Computed values

Q: What does r2SCAN+rVV10 give for Bi₄Sn₂CdMg in I-4 (remark: doubtful: it includes the strain energy of another functional's geometry)?
A: The formation energy is 0.03 eV per atom.

Task: estimate the DFT-LDA result for As2O2Se in I4/mmm.
Answer: formation energy -0.72 eV per atom

Task: estimate the r²SCAN result for TaRu₂ZrN₄ in P2/m.
Answer: formation energy -0.59 eV per atom

Task: estimate the DFT-LDA result for BiBa₂Li₂As in P-6m2.
Answer: formation energy -0.94 eV per atom

Q: What does PET-OMat-S (machine-learned potential) give for CuSnAl in Ima2?
A: The formation energy is 0.01 eV per atom.

Task: estimate the MS0 result for Ca3W2P6 in I4/mmm (remark: doubtful: it includes the strain energy of another functional's geometry).
Answer: formation energy -0.45 eV per atom

Q: What does rev-vdW-DF2 give for GaLiCs₂F₆ in Fm-3m?
A: The formation energy is -2.86 eV per atom.

Q: What does MACE-MPA-0 (machine-learned potential) give for ZnTi₂N in P6₃/mmc?
A: The formation energy is -1.06 eV per atom.